DFT results

Br_Cl in trigonal lithium chloride [P3m1] (1 in 18) was studied in MACE-MPA-0 (machine-learned potential), where its substitution energy E_sub equals 0.5 eV.
Within DFT-PBE, Pt_Cu (next to 4 Al and 4 Cu) in beta1-Cu3Al (1 in 24) (remark: doubtful: it includes the strain energy of another functional's geometry) is found to have a substitution energy E_sub of -1.2 eV.
Within SevenNet-l3i5 (machine-learned potential), P_O (next to 3 Mg and 3 Zn) in monoclinic Mg3ZnO4 [P21/m] (1 in 16) is found to have a substitution energy E_sub of 5.5 eV.
Te substituting for As (8-fold site) in RbZn4As3 [P4/mmm] (1 in 12) was studied in DFT (r2SCAN) (remark: doubtful), where its substitution energy E_sub equals 0.6 eV.
Bi substituting for Hg in Cu2HgBr4 [I-42m] (1 in 5) was studied in r²SCAN+D4 (remark: doubtful: it includes the strain energy of another functional's geometry), where its substitution energy E_sub equals 1.0 eV.
Ti_Y in rhombohedral LaYAl2O6 [R32] (1 in 4) was studied in DFT-PBE, where its substitution energy E_sub equals 3.9 eV.
Within DFT-PBE, Cd_Al in trigonal SrAl2Si2 [P-3m1] (1 in 12) is found to have a substitution energy E_sub of 0.7 eV.
Within WC, Sb_Ge (next to 1 Ge and 3 Si) in monoclinic SiGe [Cm] (under -1% of biaxial strain in the (10-10) plane ({211} on the underlying cubic axes), 1 in 27) (remark: doubtful: it includes the strain energy of another functional's geometry) is found to have a substitution energy E_sub of 0.9 eV.
Cu_Mg (6-fold site) in alpha-magnesium bismuthide [P-3m1] (1 in 18) was studied in SCAN (remark: doubtful: it includes the strain energy of another functional's geometry), where its substitution energy E_sub equals 2.0 eV.
Ga_Li in rocksalt lithium hydride (1 in 27) was studied in AM05 (remark: doubtful: it includes the strain energy of another functional's geometry), where its substitution energy E_sub equals 3.1 eV.
Within SevenNet-0 (machine-learned potential), In substituting for Mo (next to 6 Te) in Mo2STe3 [P-3m1] (1 in 12) (remark: doubtful: it includes the strain energy of another functional's geometry) is found to have a substitution energy E_sub of 1.5 eV.
Within MACE-MPA-0 (machine-learned potential), W-site vanadium (site 2 of 3) in trigonal TiW3Al2C2 [P3m1] (1 in 12) is found to have a substitution energy E_sub of -1.2 eV.